Computed values

At the ωB97M-V/SMD//B3LYP-D4 level, the wet chemical oxidation of the Si-Si bond in silicon (cluster model SiHF₂-SiH₃) by aqueous ClO⁻ (extra explicit H2O: 3, etchant: 1 mol/L, reaction type: multistep oxidation) (remark: this method missed its lab check; the vibrations don't confirm a saddle) shows an electronic energy of the first transition state relative to the separated reactants (Si-O forms) of -36.5 kJ/mol. According to ωB97M-V/SMD//B3LYP-D4, the aqueous oxidation of the Ge-Si bond of Ge(SiH3)(OH)2-SiH3 (a cluster model of SiGe) by H2O2 (6 further explicit waters, etchant at 1 mol/L, multistep oxidation) (remark: this method missed its lab check) has an electronic energy of the first transition state relative to the separated reactants (Si-O forms and 2 H transfers) of 19.0 kJ/mol, an electronic energy of the first intermediate relative to the separated reactants (with the bond whole) of 18.1 kJ/mol, an electronic energy of the second transition state relative to the separated reactants (H transfer) of 18.8 kJ/mol, an electronic energy of the second intermediate relative to the separated reactants (with the bond whole) of -26.5 kJ/mol and an electronic energy of the third intermediate relative to the separated reactants (with the bond broken and nothing in its place) of -37.8 kJ/mol.